DFT results

According to optPBE-vdW, tetragonal NiRhMo$_{2}$ (space group I4/mmm) has a volume of 14 Å³ per atom.
According to r2SCAN, rhombohedral HfZnO$_{3}$ (space group R3c) has a volume of 12 Å³ per atom.